First-principles data

We ran DD-RSH-CAM on sodium incorporated on the tin sublattice (NaSn) in Zn₂SnO₄ [P4₁22] (remark: this charge state isn't settled) and found that its nearest-neighbour Na–O distance, charge state +3 is 2.19 Å, its displacement of Na from the lattice site in charge state +3 is 2.16 Å, its nearest-neighbour Na–O distance, charge state +1 is 2.11 Å, its displacement of Na from the lattice site in charge state +1 is 0.31 Å, its nearest-neighbour Na–O distance, charge state 0 is 2.15 Å and its displacement of Na from the lattice site in charge state 0 is 0.27 Å.